Simulation summary

## SrHf15O31 [P1]
PBE0 results
E_g^PBE0: 5.55 eV

## ordered Hf0.125Zr0.875O2 [I-4m2]
PBE0 results
E_g^PBE0: 6.52 eV